{"formula": "hydroxylated m-ZrO2(-111) slab carrying 4.5 bridging OH per nm²", "case": "reaction O-H* + MoO2Cl2 → O-MoO2Cl* + HCl at a full inhibitor layer of butanethiol (bound by BuSH + OH* → C4H9S* + H2O; 3.0 per nm²), less one molecule per cell,, 1.33 nm² cell", "xc": "r2SCAN+rVV10", "remark": "not checked against measurements; the separated products may be too high", "ΔE, separated reactants → separated products [eV]": -0.45}